## CrMnSb2O8 (#65), +2.25% shear strain between [010] and [100]
optPBE-vdW results
electronic density of states near the Fermi level (within about 0.4 eV): 0.192 states/eV per atom
spin polarization ratio near the Fermi energy: 55.99 %
highest spin moment of any atom: 3.512 μB

## Y6FeO12 (#148)
r2SCAN results
electronic density of states near the Fermi level (within about 0.4 eV): 0.384 states/eV per atom
spin polarization ratio near the Fermi energy: -47.99 %